gallium(III) arsenide (GaAs), hydrogen at an interstitial site ($\mathrm{H_{i}}$), in the q = +1 charge state by GGA-PBEsol (remark: from a small supercell, whose images affect the defect strongly; rough, as an atom is too loosely held to be harmonic) → bond-stretching force constant k between H and its nearest As neighbor 12.3 eV/Å², bond-stretching force constant k between H and its nearest Ga neighbor 1.4 eV/Å², H–Ga stretching force constant for the 2nd to 4th nearest Ga atoms 0.2 eV/Å², H–As stretching force constant for the 2nd to 4th nearest As atoms 0.4 eV/Å²